Calculated properties

Crystal  Space group  Functional  Density of states within about 0.4 eV of the Fermi level [states/eV per atom]
ScPd2AgGa2 intermetallic  P-3m1  HSE12s  0.345